First-principles data

With DFT-HSE06, we obtain for AgPt2Hf in P4/mmm a density of states within about 0.2 eV of the Fermi energy of 0.214 states/eV per atom and a ⟨vF⟩ of 8.919 10⁵ m/s.